Calculated properties

[r2SCAN and r2SCAN+rVV10] InAlCl4 in Pnma (remark: has imaginary modes): electronic permittivity = 3.15, refractive index = 1.77, birefringence = 0.053, reflectance below the gap = 0.078, electronic polarisability = 16.8 Å³ per formula unit, highest polar longitudinal frequency = 525 cm-1
[DFT-r2SCAN] ZnP4 in P41212, tetragonal (remark: has imaginary modes): electronic permittivity = 13.1, refractive index = 3.61, birefringence = 0.054, reflectance below the gap = 0.321, electronic polarisability = 17.5 Å³ per formula unit, highest polar longitudinal frequency = 478 cm-1